Within DFT (r2SCAN), dhcp iron monohydride (space group P63/mmc, no. 194) is found to have a r.m.s. velocity on the Fermi surface of 3.85 10⁵ m/s and a difference in squared plasma frequency (majority spin minus minority spin) of 11.9 eV².
Within DFT (r2SCAN), PaB12 (space group Fm-3m, no. 225) is found to have a r.m.s. velocity on the Fermi surface of 4.47 10⁵ m/s.
BaTh2Pd3P3 (space group P-6m2, no. 187) was studied in DFT (r2SCAN), where its r.m.s. velocity on the Fermi surface equals 2.12 10⁵ m/s.
SrAg2Bi2 (space group P4/nmm, no. 129) was studied in DFT (r2SCAN), where its r.m.s. velocity on the Fermi surface equals 8.45 10⁵ m/s and its plasma frequency anisotropy ωp,mid/ωp,min equals 3.2.
Within DFT (r2SCAN), Heusler Ru2NbGa (space group Fm-3m, no. 225) is found to have a r.m.s. velocity on the Fermi surface of 4.38 10⁵ m/s.
VMo2P (space group I-42m, no. 121) was studied in DFT (r2SCAN), where its r.m.s. velocity on the Fermi surface equals 1.82 10⁵ m/s.
LaMg2NiIn2 (space group Cmcm) was studied in DFT (r2SCAN), where its r.m.s. velocity on the Fermi surface equals 4.82 10⁵ m/s and its largest plasma frequency divided by the smallest equals 1.66.
ScTiNi2P2 (space group P21/m, no. 11) was studied in DFT (r2SCAN), where its r.m.s. velocity on the Fermi surface equals 2.11 10⁵ m/s.
Ba2LaInN (space group Cmcm, no. 63) was studied in DFT (r2SCAN), where its r.m.s. velocity on the Fermi surface equals 2.86 10⁵ m/s.
Zr2HCl4 (space group Pm) was studied in DFT (r2SCAN), where its r.m.s. velocity on the Fermi surface equals 2.82 10⁵ m/s and its ωp,max/ωp,mid (r2SCAN) equals 1.8.
YB12 (space group Fm-3m) was studied in DFT (r2SCAN), where its r.m.s. velocity on the Fermi surface equals 10.69 10⁵ m/s.
BaPdP (space group P-6m2, no. 187) was studied in DFT (r2SCAN), where its r.m.s. velocity on the Fermi surface equals 6.67 10⁵ m/s and its difference between the largest and smallest ωp from the r²SCAN meta-GGA equals 4.34 eV.
TaMoTe (space group P4/nmm, no. 129) was studied in DFT (r2SCAN), where its r.m.s. velocity on the Fermi surface equals 5.06 10⁵ m/s and its r2SCAN mean in-plane plasma frequency ωp,∥ equals 4.56 eV.
Within DFT (r2SCAN), Fe2BeSi (space group P4/mmm, no. 123) is found to have a r.m.s. velocity on the Fermi surface of 4.51 10⁵ m/s.
Rh4Ge3Te5 (space group R3, no. 146) was studied in DFT (r2SCAN), where its r.m.s. velocity on the Fermi surface equals 2.43 10⁵ m/s.
Th3In (space group P4122, no. 91) was studied in DFT (r2SCAN), where its r.m.s. velocity on the Fermi surface equals 2.39 10⁵ m/s.